{"formula": "trigonal MgZn3O4", "sg": "No. 156", "case": "-3% strain applied along the [0001] axis", "xc": "GGA-PBE", "E_strain [meV per atom]": 3.882, "σ (uniaxial, tension positive) [GPa]": -2.769}
{"formula": "rhombohedral Ti2CN", "sg": "No. 166", "case": "+1% equibiaxial strain in (0001)", "xc": "PET-OMAD-S (machine-learned potential)", "volume [Å^3/atom]": 9.7}
{"formula": "MoSeTe", "case": "freestanding sheet, +0.5% in-plane biaxial strain", "xc": "PET-MAD-S 1.6 (machine-learned potential)", "remark": "without LO-TO splitting", "highest-frequency Γ mode without LO–TO splitting [cm-1]": 313}
{"formula": "monoclinic Sn2GeSi5", "sg": "No. 6", "xc": "B3PW91", "calculated electronic band gap [eV]": 1.01}
{"formula": "trigonal Cd6S5Se", "sg": "No. 156", "case": "+0.8% equibiaxial strain in (10-10)", "xc": "HSE06@PBE", "calculated lowest direct band-gap energy E_dir [eV]": 1.617}
{"formula": "Pt2Si", "sg": "I4/mmm", "case": "at 10 GPa", "xc": "GGA-PBE", "electronic density of states near the Fermi level (within about 0.2 eV) [states/eV per atom]": 0.252, "average electron speed at the Fermi level [10⁵ m/s]": 10.29, "Drude plasma energy ħω_p averaged over directions [eV]": 7.241, "intraband plasma frequency ω_p (E ∥ ab) [eV]": 6.059, "intraband plasma energy for polarisation parallel to the c axis [eV]": 9.160, "direction-averaged ρλ [10⁻¹⁶ Ω m²]": 10.77}
{"formula": "orthorhombic VGeSn", "sg": "No. 43", "xc": "GGA-PBEsol", "ΔE_f [eV/atom]": -0.02}
{"formula": "tetragonal Zr2Ni", "sg": "No. 140", "case": "-2.4% equibiaxial strain in (001)", "xc": "LDA", "relative change in the (001) interplanar spacing [%]": 2.867}
{"formula": "monoclinic Si3Ge3N8", "sg": "No. 6", "case": "+1.5% shear, axes [100] and [010]", "xc": "HSE06@PBE", "calculated lowest direct band-gap energy E_dir [eV]": 4.659}
{"formula": "trigonal Ge2Ga2Te5", "sg": "No. 164", "xc": "LDA", "volume [Å^3/atom]": 25.8}
{"formula": "rhombohedral cobalt(II) oxide (CoO)", "sg": "No. 160", "case": "-1% equibiaxial strain in (0001)", "xc": "GGA-PBEsol", "calculated electronic band gap [eV]": 0.00}
{"formula": "SmB5P", "sg": "P4mm", "xc": "MACE-MPA-0 (machine-learned potential)", "volume [Å^3/atom]": 11.9}
{"formula": "tetragonal In2GaPAs2", "sg": "No. 115", "case": "-1% equibiaxial strain in (001)", "xc": "HSE06@PBE", "calculated lowest direct band-gap energy E_dir [eV]": 0.798}
{"formula": "tetragonal SnGeC6", "sg": "No. 111", "xc": "GFN1-xTB (tight binding)", "C33 [GPa]": 529.8, "C44 [GPa]": 188.5, "ν_VRH": 0.256, "Vickers hardness H_V from an empirical formula [GPa]": 24.60, "longitudinal wave speed c_L in a polycrystal [km s⁻¹]": 8.996, "speed of sound (shear waves, polycrystal) [km s⁻¹]": 5.153}
{"formula": "fluorite-type barium fluoride", "case": "+0.8% strain applied along the [111] axis", "xc": "PBE+D3", "E_strain [meV per atom]": 0.223, "σ (uniaxial, tension positive) [GPa]": 0.515}
{"formula": "trigonal ZnSiCl6", "sg": "No. 147", "xc": "GGA-PBE", "volume [Å^3/atom]": 25.4}